Computed values

TiTaN₂ (space group P4/mmm), (110) surface plane / r2SCAN meta-GGA / γ_surf: 1.34 J m-2
wurtzite-stannite Ag₂HgSnSe₄, (110) surface plane / r2SCAN+rVV10 / γ_surf: 0.29 J m-2
Fe₁₄CoSi (space group Cmmm), (111) surface plane / r2SCAN meta-GGA / γ_surf: 2.47 J m-2
Rh₃CuAl₂ (space group P3̄m1), (0001) surface plane / r2SCAN meta-GGA / γ_surf: 2.45 J m-2
TiVGeC (space group P3̄m1), (101̄0) surface plane / r2SCAN meta-GGA / γ_surf: 1.81 J m-2
MgZr₅Ru₆ (space group Immm), (123) surface plane / r2SCAN meta-GGA / γ_surf: 2.32 J m-2
Sn₃Te₂Se (space group P3̄m1), (101̄0) surface plane / r2SCAN+rVV10 / γ_surf: 0.39 J m-2
MnCoB (space group Fmmm), (100) surface plane / r2SCAN meta-GGA / γ_surf: 2.55 J m-2
ordered CdTe₀.₂S₀.₈ (space group I4̄), (120) surface plane / r2SCAN meta-GGA / γ_surf: 0.40 J m-2
LiWP₂O₇ (space group C2), (201̄) surface plane / r2SCAN+U (remark: may be polar) / γ_surf: 1.07 J m-2
La₄Co (space group I4₁/amd), (112) surface plane, spin-restricted / r2SCAN+rVV10 / γ_surf: 0.89 J m-2
ZnCrF₅ (space group C2/c), (110) surface plane / r2SCAN+U / γ_surf: 0.92 J m-2